bare (111) face of Cu, one impact of a neutral 25 eV O atom, normal incidence, aim line 0.71 Å off one topmost Cu and 1.90 Å off a second topmost Cu, 0 K / r²SCAN molecular dynamics (remark: the total energy wasn't well conserved; one trajectory, not a mean) / greatest recoil energy of any of the slab's Cu atoms 8.48 eV